Simulation summary

Pt4GeS5 in R-3m / DFT (r2SCAN) / volume 16 Å³ per atom
intermetallic Nb6Mg3Ag in Amm2 / DFT (r2SCAN) / volume 19 Å³ per atom
InGa3P2As2 in R3m, at 8 GPa / DFT-PBEsol / bulk modulus 105 GPa
Rh8Ge (rhodium germanide) in I4/mmm, -1.5% biaxial strain in the (110) plane / HISS / theoretical band gap 0.0 eV
KCO2H in Cmcm, -1% biaxial strain in the (100) plane / optPBE-vdW / volume 14 Å³ per atom
L12 FePd3, -2.4% uniaxial strain along [110] / MEAM (force field) / volume 14 Å³ per atom
intermetallic Ti2WPt3 in P3m1 / DFT (r2SCAN) (remark: doubtful: the average over energy may be far from the value at the Fermi level itself, and can even change the other way) / density of states within about 0.2 eV of the Fermi level 0.696 states/eV per atom
CsRbNaAs in P63mc, at 1 GPa / DFT (LDA) (remark: doubtful: the gap is so narrow that the bands may be inverted) / hole mass (harmonic mean over directions) 0.980 m_e
Pb3ZnS2Se2 in P3m1 / DFT (LDA) (remark: doubtful: it includes the strain energy of another functional's geometry) / energy of formation -0.4 eV per atom
intermetallic Hf11Ru in Immm, -3.6% biaxial strain in the (010) plane, other dimensions held / MACE-MPA-0 (machine-learned potential) / energy relative to the unstrained cell 46.93 meV/atom / mean in-plane stress, positive in tension -10.25 GPa
LaMn2SiN in Cmcm, +1.5% uniaxial strain along [100], other dimensions held / DFT (r2SCAN) / largest spin moment on one atom 3.506 μB / energy relative to the unstrained cell 1.959 meV/atom / uniaxial stress, positive in tension 2.739 GPa
V4ZrS10 (vanadium zirconium sulfide) in P-3m1, -2% biaxial strain in the (0001) plane / PBEsol+DMFT / largest lasting moment of a d shell in the paramagnet 0.536 μB / largest instantaneous moment of a d shell 1.854 μB / mass enhancement of the quasiparticles 1.476
intermetallic MnCu4Hg5 in P4/mmm, -2.4% biaxial strain in the (001) plane / PBEsol+DMFT / largest lasting moment of a d shell in the paramagnet 3.584 μB / largest instantaneous moment of a d shell 3.683 μB
Cr3GaC2 in P63/mmc, -0.5% uniaxial strain along [11-20] / DFT-PBEsol / density of states within about 0.4 eV of the Fermi level 0.986 states/eV per atom / spin polarisation near the Fermi level 7.92 % / largest spin moment on one atom 0.649 μB / energy relative to the unstrained cell 0.227 meV/atom / uniaxial stress, positive in tension -1.419 GPa
CsBrI6 in R-3m / DFT (r2SCAN) / onset of strong absorption (10 per μm) 1.690 eV / reflectance at 589 nm 18.28 % / refractive index at 589 nm 2.309 / refractive index at 193 nm 1.895 / extinction coefficient at 193 nm 0.554
Cs2AuBi in Cmcm, +1.5% biaxial strain in the (001) plane / hybrid DFT (HSE06) / volume 46 Å³ per atom
intermetallic NiCo2CuSn4 in C2/m / DFT (r2SCAN) / density of states within about 0.2 eV of the Fermi level 0.579 states/eV per atom
chromium disilicide (CrSi2) in P4/mmm / WC (remark: not the ground state) / density of states within about 0.2 eV of the Fermi level 0.593 states/eV per atom / mean Fermi velocity 3.209 10⁵ m/s / spin polarisation near the Fermi level -22.86 % / largest spin moment on one atom 1.371 μB
ScGeBiTe4, sheet, +1.5% biaxial strain in its plane / DFT-PBEsol (remark: doubtful) / electron affinity 4.9 eV
CH5NO2 in Pc, at 1 GPa / r2SCAN+D3(BJ) / volume 8 Å³ per atom
P4SO6 in P21/c, at 3 GPa / r2SCAN+D3(BJ) (remark: without LO-TO splitting) / top optical phonon 978 cm⁻¹
Ag6GeSO8 in I41/amd / hybrid DFT (HSE06) / theoretical band gap 0.8 eV
GeSb4Se7 in P-3m1 / B3PW91 (remark: doubtful) / theoretical smallest direct gap 0.731 eV
Sr2AgBi in P4/mmm, started as P4/mmm (form 1) / N12 (remark: without LO-TO splitting) / top optical phonon 113 cm⁻¹
Sr3HfSnO7 (strontium hafnium tin oxide) in I4mm / MACE-MPA-0 (machine-learned potential) / volume 15 Å³ per atom
intermetallic Ta5W4Mo in P4/mmm, +3% uniaxial strain along [110], other dimensions held / optB88-vdW / theoretical band gap 0.0 eV
Lu2InGaC2O2 in P3m1 / DFT-PBEsol / volume 14 Å³ per atom
PdGeS in Pca21 / DFT-PBEsol (remark: doubtful) / mean electronic relative permittivity 24.63 / long-wavelength refractive index (mean over directions) 4.963
C7H8N4Te in P21, -1% biaxial strain in the (010) plane / r2SCAN+D3(BJ) (remark: doubtful) / hole mass (harmonic mean over directions) 3.884 m_e
MgZn2Cl6 (magnesium zinc chloride) in C2/m, -2.25% biaxial strain in the (001) plane / rVV10 (remark: doubtful) / hole mass (harmonic mean over directions) 1.089 m_e
EuNiGe3 (europium nickel germanide) in I4mm, on the lattice of EuPtGe3 / DFT-PBEsol (remark: doubtful: the average over energy may be far from the value at the Fermi level itself, and can even change the other way) / density of states within about 0.2 eV of the Fermi level 0.822 states/eV per atom / spin polarisation near the Fermi level 55.02 %
Ba2CdAs2 (barium cadmium arsenide) in Ibam / MS0 / hole mass (harmonic mean over directions) 0.514 m_e